Calculated properties

With r²SCAN+rVV10, we obtain for Ba8SSe3Te4 (R-3m) a Ba phonon band center of 84 cm⁻¹, a Te phonon band center of 86 cm⁻¹, a Se phonon band center of 106 cm⁻¹ and a S phonon band center of 154 cm⁻¹.
Calculations on RbSb2 (C2/m) (calculated at 300 K) with r²SCAN+rVV10 yield a phonon frequency below which 50% of the heat is carried for a grain size of 100 nm of 36 cm⁻¹ and a phonon frequency below which 90% of the heat is carried for a grain size of 100 nm of 81 cm⁻¹.
Calculations on S5Th2 (Pbcn) with r2SCAN meta-GGA yield an optical dielectric constant of 10.1, a lattice contribution to the static dielectric constant of 16.9, an index of refraction (n) of 3.18, a linear birefringence of 0.530, a sub-bandgap reflectance of 0.272 and an electronic dipole polarizability of 27.0 Å³ per formula unit.
Calculations on Ca2HN (Fd-3m) with r2SCAN meta-GGA yield a 1D u_rms(Ca) at 298 K of 0.083 Å, a 1D u_rms(N) at 298 K of 0.085 Å and a 1D u_rms(H) at 298 K of 0.176 Å.